Computed values

one H2 molecule on free-standing monolayer h-BN with a single N vacancy, the relaxed defect's two sides differ, and one is called the upper; r²SCAN+rVV10 (remark: r2SCAN+rVV10 missed its lab check on the few such cases measured; one such state, which may not be the lowest); energy relative to the free gas (dissociated and chemisorbed) -1.57 eV
single H2O molecule on suspended graphene with a one-ring hexavacancy whose 6 edge carbons are substituted by oxygen; r²SCAN+rVV10 (remark: r2SCAN+rVV10 missed its lab check on the few such cases measured; only a gas that has settled in a well meets a barrier); E_TS − E_sheet − E_gas for permeation -0.085 eV